HSE06 hybrid DFT gives BaAgSbSe3 (P21/m) a calculated lowest direct bandgap of 1.40 eV, a calculated SOC-corrected band gap of 1.20 eV and a calculated direct gap E<sub>g</sub>,dir with spin-orbit coupling included of 1.31 eV.
r2SCAN meta-GGA predicts that SnRu<sub>4</sub>Sc<sub>3</sub> (R-3m) has a volume-normalised absorption cross-section of a small spherical particle in water over 400–700 nm of 12 μm²/μm³ and a volume-normalised absorption cross-section of a small spherical particle in water over 700–1350 nm of 9.1 μm²/μm³.
HSE06 hybrid DFT gives CaMn2I6 (P-31m) a calculated lowest direct bandgap of 3.85 eV and a calculated SOC-corrected band gap of 3.55 eV.
r2SCAN meta-GGA predicts that Cr2MnAuN (Pmm2) has a stiffness coefficient c<sub>11</sub> of 289 GPa, a stiffness coefficient c<sub>12</sub> of 80.3 GPa, a stiffness coefficient c<sub>13</sub> of 73.5 GPa, a stiffness coefficient c<sub>22</sub> of 259 GPa, a stiffness coefficient c<sub>23</sub> of 80.1 GPa and a stiffness coefficient c<sub>33</sub> of 275 GPa.